Simulation summary

When the initial uptake of (cyclopentadienyl)tris(dimethylamido)hafnium with no inhibitor on amorphous MoO3 (a proxy for native Mo oxide) versus amorphous SiO2 at OH coverages of 4.1 and 4.1 nm⁻² respectively (p_precursor = 10 Pa) is calculated with transition-state theory on optB88-vdW//r2SCAN+rVV10 (no better than guessing on published processes) (remark: r2SCAN+rVV10 missed its lab check on sticking probabilities; first steps on ideal surfaces, not a film's selectivity; one patch of a glass that a learned potential made; the slab has a lower form; this approach missed its lab check on selectivity; uptake on oxidised Mo may be too high), the log₁₀ of the uptake-rate ratio of oxidized Mo to SiO2 at 150 °C is 0.0, the log₁₀ of the uptake-rate ratio of oxidized Mo to SiO2 at 250 °C is 0.0 and the log₁₀ of the uptake-rate ratio of oxidized Mo to SiO2 at 350 °C is 0.0.